Simulation summary

crystal  system  functional  remark  result
diamond-cubic Ge  migration of the platinum interstitial, path: the lowest for long-range travel, charge 0  PBEsol  -  activation energy for migration 0.36 eV
complexation equilibrium [HfCl<sub>2</sub>(OH)<sub>2</sub>(H<sub>2</sub>O)<sub>2</sub>] + H⁺ + Cl⁻ ⇌ [HfCl<sub>3</sub>(OH)(H<sub>2</sub>O)<sub>2</sub>] + H<sub>2</sub>O in aqueous medium  -  ωB97M-V/SMD//B3LYP-D4 with 12 explicit outer waters plus a DLPNO-CCSD(T) correction found without them  not checked against measurements, and ωB97M-V/SMD's mean absolute error on binding constants is 1.8 log units  log K at 25 °C 1.3
amorphous In-Ga-Zn-O (In:Ga:Zn = 10:1:1)  O atom (bonded to 4 In; 3.90 Å from the defect) at interstitial H (charge +1; as a hydroxyl; nearest metals Ga at 2.4 Å, In at 2.6 Å, In at 2.9 Å, In at 3.1 Å and In at 3.3 Å)  r2SCAN  not checked against measurements; a learned potential made the glass; includes a lasting rearrangement of the glass; without the cell's charged background, about 0.2 eV higher per unit of positive charge; with the core hole its sign may differ  initial-state O 1s core-level binding energy shift relative to the O average in the defect-free film -0.36 eV; defect-induced initial-state shift in the O 1s binding energy of the same atom -0.01 eV
amorphous In-Ga-Zn-O (In:Ga:Zn = 1:2:1)  O atom (neighbours Ga at 1.82 Å (which has 4 O), Ga at 1.89 Å (5 O), In at 2.09 Å (5 O); 2.66 Å from the defect) at an O vacancy (charge 0; the missing O was bonded to 1 In, 2 Ga and 1 Zn; nearest metals Ga at 1.6 Å, In at 1.7 Å, Ga at 2.5 Å, Zn at 2.6 Å and In at 3.8 Å)  LAK ΔSCF on r2SCAN geometries  not checked against measurements; a learned potential made the glass  O 1s chemical shift in binding energy, referenced to the average of all O sites in the defect-free film 0.23 eV
w-AlN  Hf<sub>Al</sub>–V<sub>Al</sub> pair, in the lowest-energy configuration along its migration path  HSE06  a rival form or path lies close; not checked against measurements  relaxation volume for q = -2, E<sub>F</sub> at the VBM 10.2 Å^3; charge-state -2 relaxation volume, Fermi level pinned to the conduction band edge -3.8 Å^3
Si(CH<sub>3</sub>)<sub>2</sub>(NH<sub>2</sub>)-NHSiH<sub>3</sub> cluster model of SiCN at the second transition state of Si–N cleavage by HF(aq) with H<sub>3</sub>O⁺(aq)  3 further explicit waters, etchant at 1 mol/L, its parts already together, associative path; at this point: H transfer  ωB97M-V/SMD//B3LYP-D4  -  Si(central)–N(leaving) Wiberg index 0.67; central Si atomic charge (IAO) 1.62 e; charge of the departing N atom in the intrinsic atomic orbital basis -1.06 e
oxygen vacancy with incorporated sulfur near the interface between amorphous HfO<sub>2</sub> and the amorphous In<sub>3</sub>GaZn<sub>2</sub>O<sub>8</sub> beneath it  0.5 angstroms inside the In<sub>3</sub>GaZn<sub>2</sub>O<sub>8</sub> (amorphous) from interface 1  HSE06  one site in one model  spin-only total magnetic moment of the supercell, charge state +3 1 μB; nearest-neighbor distance of the S atom, to O, charge state +3 1.61 angstrom; IAO charge of the S atom, charge state +3 0.37 e; max. Hirshfeld spin per atom (S, q = +3) 0.44 μB
Al vacancy on Al/Pt-terminated fluorite PtAl2(110)  bulk-terminated surface  r2SCAN  not checked against measurements; this ideal face wouldn't be stable in equilibrium  hop-rate prefactor along [-110] (Vineyard, harmonic approximation) 5.2 THz; absolute value of the imaginary vibrational frequency at the transition state, along [-110] 2.9 THz